{"formula": "beta-gallium sesquioxide", "case": "Bi_{Ga}, charge state +1, total spin 1/2, Ga site with CN = 6 (avg. Ga–O 2.00 Å), point group ≈ Cs", "xc": "HSE06", "summed spin population Σρ(Bi) [electrons]": 0.21, "summed spin population Σρ(Ga) [electrons]": 0.02, "summed spin population Σρ(O) [electrons]": 0.76}